Calculated properties

the reaction Ru(CH2CHCHCH)* → Ru* + CH2CHCHCH* on Ru(0001) was studied in r²SCAN+rVV10//rev-vdW-DF2 (remark: the same calculation in rev-vdW-DF2 missed its lab check), where its activation energy (E_a) relative to the adsorbed reactant state equals 0.60 eV. the reaction Mo(CO)5* → Mo(CO)4* + CO* on Mo(111) was studied in RPBE//rev-vdW-DF2 (remark: the top lies below the separated reactants or products), where its activation energy (E_a) relative to the adsorbed reactant state equals -0.12 eV.